Simulation summary

* tetragonal IrRh6In intermetallic (No. 123), +1.5% uniaxial strain along [001]: PET-OMAD-S (machine-learned potential) volume 14.3 Å³ per atom
* monoclinic W2Co2NiRh intermetallic (No. 5), -0.8% biaxial strain in the (001) plane: GGA-PBEsol density of states within about 0.2 eV of the Fermi level 1.050 states/eV per atom, energy relative to the unstrained cell 2.982 meV/atom, mean in-plane stress, positive in tension -4.849 GPa
* monoclinic Bi2TaSbO8 (No. 13): SevenNet-l3i5+D3(BJ) (machine-learned potential) shear modulus (Hill average) 34.82 GPa, Young's modulus (Hill average) 94.79 GPa, Poisson's ratio (Hill average) 0.361, longitudinal speed of sound in a polycrystal 4.640 km/s, transverse speed of sound in a polycrystal 2.163 km/s, elastic Debye temperature 289.1 K
* cubic gold tin antimonide (AuSnSb) (No. 216): DFT-LDA density of states within about 0.2 eV of the Fermi level 0.377 states/eV per atom, mean Fermi velocity 6.638 10⁵ m/s